Computed values

crystal & symmetry & method & G [GPa] & Young's modulus (Y) [GPa] & Poisson coefficient & theoretical density [g/cm^3] & bulk modulus [GPa] & universal anisotropy factor A_U \\
\hline
hexagonal YMgAu & P6̄2m & r2SCAN meta-GGA & 25.2 & 68.1 & 0.35 & 7.58 & 76.5 & 1.3 \\
tetragonal PrCo₂B₂ & I4/mmm & r2SCAN meta-GGA & 95.9 & 237 & 0.23 & 7.23 & 145 & 0.38 \\
trigonal La₃Bi₂Se & P3̄m1 & r2SCAN+rVV10 & 33.3 & 84.1 & 0.26 & 7.55 & 59.3 & 1.8 \\
triclinic C₁₀H₁₅ClN₄O₂S & P1̄ & r2SCAN+rVV10 & 4.1 & 11.3 & 0.36 & 1.53 & 12.5 & 5.0 \\
NaBeAsO4 & I-4 & r2SCAN meta-GGA & 41.0 & 102 & 0.24 & 3.37 & 64.3 & 0.38 \\
trigonal HfTa₃V₈ & P3m1 & r2SCAN meta-GGA & 33.6 & 95.4 & 0.42 & 10.3 & 194 & 0.24 \\
MgV(CO3)2 & R-3 & r2SCAN+U & 68.4 & 173 & 0.26 & 3.40 & 115 & 1.0 \\
orthorhombic AlGe & Cmc2₁ & r2SCAN meta-GGA & 36.0 & 91.7 & 0.27 & 3.83 & 66.0 & 1.9 \\
rhombohedral AlCr₂VO₆ & R3 & r2SCAN+U & 123 & 313 & 0.28 & 4.84 & 236 & 0.04 \\
Heusler Ni₂NbAl & - & r2SCAN meta-GGA & 60.8 & 165 & 0.36 & 7.49 & 199 & 1.5 \\
orthorhombic ZnAlON & Pmc2₁ & r2SCAN meta-GGA & 72.6 & 190 & 0.31 & 4.58 & 162 & 0.31 \\
orthorhombic Y₂CoC & Immm & r2SCAN+rVV10 & 40.6 & 102 & 0.26 & 5.10 & 66.1 & 1.4 \\